First-principles data

crystal	case	functional	remark	result
single S atom inserted into amorphous Ti₃₅Al₁₅N₅₀	single configuration, highest saddle point along the easiest infinite (percolating) pathway, N/Ti/Ti/Ti neighbours at 1.69/2.28/2.31/2.40 Å, no zero-point correction	RPBE on rescaled r2SCAN geometries	not checked against measurements; an unconverged hop may be higher; for H in metallic glasses such barriers are mostly above the measured ones; a learned potential made the glass	activation energy for permeation per atom relative to triplet S₂ gas 2.94 eV
single He atom inserted into amorphous WN	in one cell, at the highest saddle of the easiest endless path, with nearby atoms W 1.90, W 2.03, N 2.11, N 2.17 Å away, without zero-point energy	r2SCAN	not checked against measurements; for H in metallic glasses such barriers are mostly above the measured ones; a learned potential made the glass	E_a,perm per atom (He gas reference) 4.22 eV; activation energy for diffusion 3.36 eV
single C atom inserted into amorphous Al₆₀Ti₄₀	in one cell, at the highest saddle of the easiest endless path, with nearby atoms Ti 1.97, Ti 1.97, Ti 2.00, Al 2.07 Å away, without zero-point energy	r2SCAN	not checked against measurements; for H in metallic glasses such barriers are mostly above the measured ones; a learned potential made the glass	permeation activation energy E_perm per atom, with bulk diamond as carbon reference 0.88 eV; activation energy for diffusion 2.21 eV
an extra Cl atom in amorphous Ti35Al15N50	mean over cells, without zero-point energy	PBEsol on rescaled r2SCAN geometries	not checked against measurements; the glass itself settled at a saddle, which makes this unsure; a cell of the glass isn't fully settled; the settled glass's own saddles weren't calculated, which makes the barrier unsure; one hop may have a higher saddle; an unconverged hop may be higher; leaves out a cell with no converged saddle; for H in metallic glasses such barriers are mostly above the measured ones; a learned potential made the glass	activation energy for permeation per atom relative to Cl₂ gas 1.77 eV
an extra Br atom in amorphous Ti37Al27C36	in one cell, at the highest saddle of the easiest endless path, with nearby atoms Al 2.35, Ti 2.44, Al 2.60, Ti 2.64, Al 2.69 Å away, without zero-point energy	r2SCAN	not checked against measurements; for H in metallic glasses such barriers are mostly above the measured ones; a learned potential made the glass	activation energy for permeation per atom relative to Br₂ gas 3.98 eV
single N atom inserted into amorphous Ti₃₅Si₂₂N₄₃	in one cell, at the highest saddle of the easiest endless path, with nearby atoms Si 1.81, Ti 1.93, Ti 1.95, Si 1.98 Å away, without zero-point energy	RPBE on rescaled r2SCAN geometries	not checked against measurements; exchange with the host's own atoms wasn't searched, and may be easier; for H in metallic glasses such barriers are mostly above the measured ones; a learned potential made the glass	activation energy for permeation per atom relative to N₂ gas 0.67 eV; activation energy for diffusion 1.72 eV
an extra Br atom in amorphous TaN	mean over cells, without zero-point energy	RPBE on rescaled r2SCAN geometries	not checked against measurements; a saddle's energy may be too low, if the glass itself settled; a cell of the glass isn't fully settled; the settled glass's own saddles weren't calculated, which makes the barrier unsure; for H in metallic glasses such barriers are mostly above the measured ones; a learned potential made the glass	activation energy for permeation per atom relative to Br₂ gas 5.49 eV